DFT results

[DFT (PBEsol)] iridium silicide IrSi in P2_13, no. 198, nickel atom occupying an iridium lattice site (NiIr), 1 in 16: theoretical highest occupied to lowest unoccupied eigenvalue gap = 0.000 eV
[DFT (PBEsol)] B20 CoGe in P2_13, no. 198, neutral vacancy on the germanium sublattice (VGe), 32-atom cell (remark: doubtful: the moment doesn't fit the electron count, so bands are partly filled on this k-mesh): theoretical highest occupied to lowest unoccupied eigenvalue gap = 0.000 eV
[DFT (PBEsol)] chalcopyrite ZnGeAs2, silver atom occupying a zinc lattice site (AgZn), under +3% of biaxial strain in the (001) plane, 25% Ag: theoretical highest occupied to lowest unoccupied eigenvalue gap = 0.000 eV
[DFT (PBEsol)] In6P3As2Sb in P-4m2, no. 115, neutral native indium interstitial (In_i), 24-atom cell: theoretical highest occupied to lowest unoccupied eigenvalue gap = 0.000 eV
[PBE+D3(BJ)] Sb4SeTe5 in P1, no. 1, neutral vacancy on the tellurium sublattice (VTe) (site 4 of 5), 30-atom cell: theoretical highest occupied to lowest unoccupied eigenvalue gap = 0.139 eV
[DFT (PBEsol)] TaNbP2 in Imm2, Hf substituting for Nb, under -2% of biaxial strain in the (001) plane ({001} on the underlying tetragonal axes), 20% Hf: theoretical highest occupied to lowest unoccupied eigenvalue gap = 0.000 eV
[DFT (PBE)] Hf4Ni4Si3Ge in P-43m, no. 215, neutral nickel-on-hafnium antisite (NiHf) (site 1 of 2), 24-atom cell (remark: doubtful: the moment doesn't fit the electron count, so bands are partly filled on this k-mesh): theoretical highest occupied to lowest unoccupied eigenvalue gap = 0.000 eV
[WC] Zn4TeSe3 in R3m, no. 160, neutral zinc-on-selenium antisite (ZnSe) (site 3 of 3), 32-atom cell: theoretical highest occupied to lowest unoccupied eigenvalue gap = 0.000 eV